Compound & Symmetry & Case & Functional & Remark & Result \\
\hline
HgHI & P1 & sheet, 2 layers & PBEsol+D3(BJ) & - & electron affinity 4.24 eV \\
LaCu$_{3}$ & P6$_{3}$/mmc, No. 194 & - & r2SCAN & - & D(E) averaged from about 0.4 eV below to about 0.4 eV above E$_{F}$ 0.568 states/eV per atom \\
Fe$_{5}$Al$_{3}$B$_{2}$ & P4/mbm, No. 127 & substitutional oxygen on the boron site ($\mathrm{O_{B}}$), dopant: O, 25% & PBEsol & - & D(E) averaged from about 0.4 eV below to about 0.4 eV above E$_{F}$ 0.884 states/eV per atom; electron spin polarization in an energy window around E$_{F}$ -33.38 %; net magnetic moment of the simulation cell (spin only) 9.165 Bohr magnetons; maximum spin magnetic moment on a single atom 2.077 Bohr magnetons \\
Ca$_{4}$GeS$_{5}$ & I4, No. 79 & (100) facet, 8.9 Å thick film & HSE06 & - & electron affinity 1.49 eV \\
magnesium germanide & P$\bar{6}$2m, No. 189 & (10$\bar{1}$0) facet, 18.5 Å thick film & r2SCAN & - & surface energy per unit area 0.88 J/m² \\
BaCrS$_{2}$ & P4/nmm, No. 129 & substitutional lanthanum on the barium site ($\mathrm{La_{Ba}}$), substituted fraction x = 1/8 & LDA & doubtful: it includes the strain energy of another functional's geometry & energy of substitution 0.37 eV \\
Ti$_{5}$V$_{7}$ & P$\bar{3}$m1, No. 164 & (10$\bar{1}$0) facet, 12.9 Å thick film & MEAM (force field) & - & surface energy per unit area 2.66 J/m² \\
BaCu$_{2}$Si & Pmmn, No. 59 & (100) facet, 12.5 Å thick film & r2SCAN & - & E$_{vac}$ − E$_{F}$ 2.82 eV \\
NbMo$_{3}$Se$_{4}$Te$_{4}$ & P3m1, No. 156 & substitutional indium on the molybdenum site ($\mathrm{In_{Mo}}$) (next to 6 Se), substituted fraction x = 1/9 & HSE06 & - & D(E) averaged from about 0.4 eV below to about 0.4 eV above E$_{F}$ 0.376 states/eV per atom \\
Ag$_{3}$Cu & R$\bar{3}$m, No. 166 & - & MACE-MPA-0 (machine-learned potential) & - & modulus of rigidity (Hill average) 28.18 GPa; Hill-averaged Young's modulus 76.54 GPa; elastic tensor component C$_{11}$ 140.4 GPa; elastic tensor component C$_{12}$ 71.40 GPa; elastic tensor component C$_{13}$ 60.35 GPa; elastic tensor component C$_{33}$ 145.1 GPa \\
TaSi$_{7}$C$_{8}$ & R3m, No. 160 & - & HSE06 & - & formation enthalpy -0.19 eV/atom \\
Sn$_{2}$Zr$_{3}$Se$_{8}$ & C2/m, No. 12 & (110) facet, 20.0 Å thick film & HSE06 & - & surface energy per unit area 0.35 J/m² \\
YAuSi & P63mc & neutral Y vacancy, 24-atom cell, from the pure elements & r²SCAN+D3(BJ) & - & energy of formation 4.49 eV \\
Ta$_{3}$Zn$_{2}$N & P4$_{1}$32, No. 213 & substitutional phosphorus on the nitrogen site ($\mathrm{P_{N}}$), substituted fraction x = 1/4 & r²SCAN+D3(BJ) & - & energy of substitution 2.71 eV \\
moncheite (platinum ditelluride) & - & substitutional sodium on the platinum site ($\mathrm{Na_{Pt}}$), substituted fraction x = 1/9 & HSE06 & - & D(E) averaged from about 0.4 eV below to about 0.4 eV above E$_{F}$ 0.339 states/eV per atom \\
Ge$_{2}$C & I4$_{1}$/amd, No. 141 & neutral oxygen interstitial defect ($\mathrm{O_{i}}$), 30 atoms/cell & GFN1-xTB (tight binding) & - & D(E) averaged from about 0.4 eV below to about 0.4 eV above E$_{F}$ 0.066 states/eV per atom \\
CuGa$_{2}$AsTe$_{2}$ & I$\bar{4}$m2, No. 119 & - & PBEsol & without LO-TO splitting & highest phonon wavenumber at q = 0 (without LO–TO splitting) 245 1/cm \\
In$_{3}$AgGa$_{4}$S$_{8}$ & P4/m, No. 83 & - & r2SCAN & - & ρ$_{calc}$ 4.540 g/cm³; mean nearest-neighbour (NN) spacing 2.437 angstrom; a-axis lattice constant 7.787 angstrom; c lattice constant 5.957 angstrom; average distance from In to its 6 nearest neighbors 2.989 angstrom; average distance from Ag to its 6 nearest neighbors 2.837 angstrom \\
Zr4InSiC2 & P-6m2 & neutral In vacancy, 32-atom supercell & r²SCAN+D3(BJ)-ATM & - & D(E) averaged from about 0.4 eV below to about 0.4 eV above E$_{F}$ 0.414 states/eV per atom \\
La$_{2}$PtPd & R$\bar{3}$m, No. 166 & (11$\bar{2}$0) facet, 8.4 Å thick film & r2SCAN & - & mean nearest-neighbour (NN) spacing 2.869 angstrom; slab thickness d between the centres of the outermost atoms 6.461 angstrom; shortest interatomic distance d$_{min}$ 2.841 angstrom \\
Li$_{2}$SrSnSe$_{4}$ & I$\bar{4}$2m, No. 121 & (100) facet, 7.0 Å thick film & HISS+SOC & - & calculated band gap 3.47 eV \\
CuHgF$_{5}$ & P$\bar{1}$, No. 2 & neutral mercury-on-copper antisite ($\mathrm{Hg_{Cu}}$), 28 atoms/cell & r2SCAN & doubtful: the moment doesn't fit the electron count, so bands are partly filled on this k-mesh & net magnetic moment of the simulation cell (spin only) 1.726 Bohr magnetons; maximum spin magnetic moment on a single atom 1.047 Bohr magnetons \\
Ti5GeSb2 & I4/mcm & - & r2SCAN & - & volume 17.5 Å3/atom \\
BaNi$_{2}$Ga$_{2}$ & Cmcm, No. 63 & neutral barium monovacancy ($\mathrm{V_{Ba}}$), 30-site supercell, all Δμ = 0 relative to the elemental phases & MACE-MPA-0 (machine-learned potential) & doubtful: it relaxed to a cell whose proportions differ from the given one's by over 8% & energy of formation 2.52 eV \\